We ran r²SCAN on a free-standing 2D crystal of trigonal VS2 in P-3m1, #164 (3-layer) and found that its calculated band gap is 0.00 eV. We ran MACE-MPA-0 (machine-learned potential) on SnGeO4 in Cmmm and found that its volume is 11.1 Å³ per atom. When a neutral Au-on-Li antisite (next to 4 Ga and 4 Li) in Li2AuGa in F-43m (32-atom cell) is calculated with GGA-PBEsol, the mean outward shift of the defect site's first shell of neighbours is -0.012 Å and the largest shift of a host atom is 0.053 Å. We ran GGA-PBE on NaLi2Bi3S6 in C2/m (remark: doubtful) and found that its hole mass (harmonic mean over directions) is 1.397 m_e. When monoclinic Ge3F8 in P2_1/c, #14 is calculated with DFT-LDA, the calculated widest gap near the Fermi level is 4.182 eV and the calculated gap between filled and empty levels is 4.182 eV. When a free-standing 2D crystal of monoclinic Bi2Sb2Se3Te3 in Pm, #6 (2-layer) is calculated with r²SCAN+rVV10 (remark: doubtful), the ionization energy is 5.16 eV. When a free-standing 2D crystal of monoclinic WMoSe4 in C2/m, #12 (1 layer thick) is calculated with HSEsol, the electron affinity is 3.75 eV. We ran r²SCAN on a sheet of TaMoSe4 (remark: doubtful) and found that its density of states within about 0.4 eV of the Fermi level is 0.459 states/eV per atom. We ran GGA-PBE on the (0001) facet of hexagonal HfC in P6_3/mmc, #194 (d_slab = 9.3 Å) and found that its surface energy is 1.61 J/m². Measurements on HfC (phase not stated) find a mean surface energy of 2.13 J/m² (1723 K, multiphase equilibrium). When β-Li2SO4 in P21/c is calculated with GGA-PBE, the shortest distance between two atoms is 1.489 Å. When the (001) facet of cubic Na3SbSe4 (d_slab = 18.5 Å) is calculated with revPBE+D3(BJ), the ionization energy is 5.72 eV. When the (001) facet of cubic NiAl in P2_13, #198 (d_slab = 4.6 Å) is calculated with GGA-PBE, the mean distance to the nearest neighbour is 2.375 Å, the distance between the film's outermost nuclei is 3.016 Å and the shortest distance between two atoms is 2.350 Å. We ran GGA-PBEsol on the (10-10) facet of hexagonal ZnTe in P6_3mc, #186 (d_slab = 11.1 Å) and found that its ionization energy is 5.12 eV. As measured, ZnTe (phase not stated) has an ionisation energy of 5.76 eV (photothreshold). When hexagonal ZnAg3 in P6_3/mmc, #194 is calculated with GGA-PBEsol, the density of states within about 0.2 eV of the Fermi level is 0.254 states/eV per atom. We ran PBE+D4 on C_i× in B1 InN (In-rich case, periodic cell with 32 atoms) (remark: doubtful: it includes the strain energy of another functional's geometry) and found that its formation energy is 3.63 eV. We ran GGA-PBEsol on the (111) surface of CaF2 in Fm-3m (15.6 Å film) and found that its electron affinity is 1.26 eV. We ran PET-MAD-S 1.6 (machine-learned potential) on Mo_Ti in rock salt TiN in Fm-3m, #225 (1 out of 16) and found that its substitution energy is 3.19 eV. We ran GGA-PBEsol on orthorhombic Al2SbAs in Pmn2_1, #31 and found that its bulk modulus is 62 GPa. We ran GGA-PBEsol on the (111) facet of cuprite (Cu2O) (d_slab = 9.8 Å) and found that its electron affinity is 4.29 eV. Experimentally, Cu2O (cuprite, Pn-3m) has an electron affinity of 3.1 eV (300 K, approximate). When the (100) facet of monoclinic HfTiGe2Si2 in C2, #5 (d_slab = 4.4 Å) is calculated with GGA-PBE (remark: doubtful), the density of states within about 0.2 eV of the Fermi level is 0.660 states/eV per atom. We ran GGA-PBE on Vac_Zn× in zincite (ZnO) (36 atoms per supercell) and found that its mean outward shift of the defect site's first shell of neighbours is 0.216 Å and its largest shift of a host atom is 0.236 Å. We ran GGA-PBE on the (11-20) facet of rhombohedral InGaN2 in R-3m, #166 (d_slab = 4.7 Å) and found that its work function is 4.70 eV. When monoclinic In2GaAl3As6 in C2/m, #12 is calculated with DFT-LDA, the density of states within about 0.4 eV of the Fermi level is 0.375 states/eV per atom. We ran HSE on the (100) facet of tetragonal BiCuSeO in P4/nmm, #129 (d_slab = 3.9 Å) and found that its ionization energy is 4.20 eV.